Calculated properties

MgZnSi2P4 in I-4 | Hartree-Fock (remark: doubtful: it includes the strain energy of another functional's geometry) | energy of mixing from MgSiP2 and ZnSiP2 in the I-42d structure: 3.682 meV/atom